Computed values

crystal	case	method	R(Ga-N) in the transition-state geometry, new bond [Å]	R(Ga-H) in the transition-state geometry, new bond [Å]	transition-state interatomic distance of the N–H bond broken in the reaction [Å]	lower bound on the imaginary frequency of the transition state [cm-1]
H-terminated GaN(0001̄)	reaction GaCl(g) + H* → GaHCl* (insertion in a surface bond) at a surface N atom, H on three top atoms in four, 1.05 nm² cell	r2SCAN+rVV10	3.08	1.66	1.77	801